Calculated properties

NbNdNaKO5 (space group P4/nmm, #129) was studied in HSE06 hybrid DFT (remark: 4f levels left out), where its calculated minimum direct energy gap equals 4.89 eV. BeMgSi2P4 (space group I-42m, #121) was studied in r²SCAN+rVV10, where its net spin moment equals 0.00 μB per atom. Within r2SCAN meta-GGA, Nb5ZrC4 (space group C2/m, #12) is found to have a volume of 13.5 A^3/atom. BaRhAs (space group P213) was studied in r²SCAN+rVV10, where its shear modulus G equals 24 GPa and its E equals 67 GPa. Within r²SCAN+U+rVV10, FeMg3O4 (space group C2/m, #12) is found to have a mass density of 4.22 g/cc and a formation energy ΔE_cp relative to the most competing phases of 9 meV atom⁻¹. The (01-12) surface plane of Mn3CeBa4O12 (space group R-3m, #166) was studied in the study of adsorption in HSE06+D4 (starting from r²SCAN's structures), where its E_ads(H) from HSE06+D4 equals -1.56 eV. Within r2SCAN meta-GGA, Zn2SiSe4 (space group I-4, #82) is found to have a ΔH_f of -0.69 eV/atom. The (10-1) surface plane of CsTeSe3 (space group P21/c, #14) was studied in r²SCAN+rVV10, where its surface energy per unit area equals 0.31 J/m². NbLiTeO6 (space group R3, #146) was studied in r2SCAN meta-GGA, where its net spin moment equals 0.00 μB per atom. The (111) surface of HfZnAl2 (space group P4/mmm) was studied in RPBE, where its adsorption energy of atomic hydrogen at the GGA-RPBE level equals -0.401 eV. NbO5As (space group P4/nmm, #129) was studied in r2SCAN meta-GGA, where its mass density equals 4.51 g/cc and its cohesive energy equals 5.46 eV/atom. Within r2SCAN meta-GGA, Mn2Nd (space group Ama2, #40) (remark: 4f moments left out) is found to have a maximum atomic magnetic moment μ_max of 4.05 Bohr magnetons, a magnetization of 0.01 T and a spin polarization ratio at the Fermi energy (absolute value) of 40 %.